With LC-ωPBE-D3(BJ)/SMD//B3LYP-D4, we obtain for HF-induced Si–O bond scission in Si(CH3)(OH)2–OH (low-k OSG cluster model) in water (microsolvated by 3 extra waters, 1 mol/L etchant, associative route) (remark: this method missed its lab check; the change with temperature is unreliable) a log10 of the Eyring rate per bond in s⁻¹ (80 °C, 1 mol/L of etchant) of -0.3.
Calculations on the dissociation of adsorbed MoCl3 into adsorbed MoCl2 and Cl on Mo/Si-terminated tetragonal MoSi2(110) with harmonic transition-state theory on r²SCAN+rVV10//rev-vdW-DF2 (remark: the same calculation in rev-vdW-DF2 missed its lab check on barriers; no saddle, and the path may rise further) yield a log10 of the forward rate constant in s⁻¹ (200 °C) of 11.8, a log10 of the forward rate constant in s⁻¹ (300 °C) of 11.9, a log10 of the forward rate constant in s⁻¹ (400 °C) of 12.0 and a log10 of the backward rate constant in s⁻¹ (300 °C, per site at unit coverages) of 11.9.